{"compound": "UGeTe4", "space_group": "No. 36", "method": "r2SCAN+rVV10", "formation energy [eV/atom]": -0.5}
{"compound": "Li6Pt2Sn", "space_group": "R-3m", "system": "neutral Pt vacancy, Pt-rich", "method": "r²SCAN", "formation energy [eV]": 2.4}
{"compound": "BiSnTe3", "space_group": "P-31m", "method": "r2SCAN+rVV10", "density [g/cm³]": 6.50, "energy above competing phases [meV/atom]": 46, "cohesive energy [eV/atom]": 2.88}
{"compound": "Co16ZnSi15", "space_group": "Fm-3m", "method": "r²SCAN", "largest atomic moment [μB]": 0.95, "magnetisation [T]": 0.48, "size of the spin polarisation at Fermi level [%]": 56, "lead of parallel spins over the best other order [meV per magnetic atom]": 78}
{"compound": "CsMgI3", "space_group": "P63/mmc", "method": "r2SCAN+rVV10, harmonic", "lowest optical phonon at Γ (negative if imaginary) by r2SCAN [cm⁻¹]": 22, "highest phonon at Γ without the LO shift by r2SCAN [cm⁻¹]": 276, "lowest phonon among the waves that double the cell (negative if imaginary) by r2SCAN [cm⁻¹]": 6, "most imaginary phonon (negative, or 0 if there is none) by r2SCAN [cm⁻¹]": 0, "top of the phonon spectrum by r2SCAN [cm⁻¹]": 276, "mean phonon frequency by r2SCAN [cm⁻¹]": 89}
{"compound": "HfCoAs", "space_group": "Pnma", "method": "r²SCAN", "calculated band gap [eV]": 0.0}
{"compound": "Al2WO6", "space_group": "P-31m", "method": "r²SCAN", "bulk modulus [GPa]": 270}
{"compound": "NaGeSbO5", "space_group": "C2/c", "method": "HSE06", "calculated band gap [eV]": 4.2}
{"compound": "(1 1 1)-oriented CsCl-type CaPd surface", "space_group": "No. 221", "method": "r2SCAN+rVV10", "surface energy [J/m2]": 1.1}
{"compound": "(2 1 0)-oriented double perovskite Ba2MgWO6 surface", "method": "PBEsol", "surface energy [J/m2]": 1.2}
{"compound": "Ca2MgIrO6", "space_group": "P21/c", "method": "r²SCAN", "volume [Å³/atom]": 11}
{"compound": "Lu3TaO7 (lutetium tantalum oxide)", "space_group": "No. 20", "system": "(0 2 1) face", "method": "r²SCAN", "surface energy [J/m2]": 1.3}
{"compound": "NbBO4", "space_group": "I41/amd", "method": "HSE06", "calculated least direct gap [eV]": 4.31, "calculated band gap with spin-orbit coupling [eV]": 4.28}
{"compound": "Zr32N33 (zirconium nitride)", "space_group": "No. 215", "system": "without spin polarization", "method": "r²SCAN", "density [g/cm³]": 7.16, "cohesive energy [eV/atom]": 7.10, "states at Fermi level [per eV per atom]": 0.314}
{"compound": "Y8Al7VO24 (yttrium aluminum vanadium oxide)", "space_group": "No. 2", "method": "r2SCAN0", "remark": "the magnetic order is undecided", "net magnetic moment [μB/atom]": 0.1}
{"compound": "Ca-Pd-Pb compound CaPdPb", "space_group": "No. 189", "method": "r²SCAN", "formation energy [eV/atom]": -0.7}
{"compound": "TbBi3S6", "space_group": "P21/m", "method": "r2SCAN+rVV10", "remark": "4f moments left out", "net magnetic moment [μB/atom]": 0.0}
{"compound": "4H-ZnS", "space_group": "No. 186", "system": "H(i) center", "method": "the study of a defect in DD-RSH-CAM (with r2SCAN's lattice and size correction)", "defect's acceptor level by DD-RSH-CAM, above the valence-band top [eV]": 2.75, "defect's deepest level by DD-RSH-CAM, from the nearer band edge [eV]": 1.38, "interstitial hydrogen's donor level below the conduction-band bottom, by DD-RSH-CAM [eV]": 1.38, "formation energy of interstitial H⁺ at the valence-band top, from H2 gas, by DD-RSH-CAM [eV]": -0.07}
{"compound": "USnTe4 (uranium tin telluride)", "space_group": "No. 44", "system": "(0 1 0) face", "method": "r2SCAN+rVV10", "surface energy [J/m2]": 0.4}
{"compound": "Mo-Ru-Ga compound MoRu4Ga3", "space_group": "No. 139", "method": "r²SCAN", "net magnetic moment [μB/atom]": 0.0}
{"compound": "PtO (platinum oxide)", "space_group": "No. 131", "system": "(2 1 1) face", "method": "PBEsol", "surface energy [J/m2]": 1.0}
{"compound": "PtC4O2N2H10Cl2", "space_group": "P-1", "method": "HSE06", "calculated least direct gap [eV]": 4.40, "calculated band gap with spin-orbit coupling [eV]": 4.10}
{"compound": "Ba6Mg7F26 (barium magnesium fluoride)", "space_group": "No. 71", "method": "DD-r2SCANH with spin-orbit coupling", "excess of the least direct gap over the band gap by DD-r2SCANH [eV]": 0.00}
{"compound": "Pd4GaGe", "space_group": "Pnma", "method": "r²SCAN", "density [g/cm³]": 10.42, "energy above competing phases [meV/atom]": 23, "cohesive energy [eV/atom]": 4.41, "states at Fermi level [per eV per atom]": 0.31}